| crystal | space group | system | method | ionization potential [eV] |
|---|---|---|---|---|
| (110)-oriented zinc-blende Si0.5Ge0.5 surface | F-43m, No. 216 | hydrogen-terminated film, 4.0 Å thick | BLYP | 4.9 |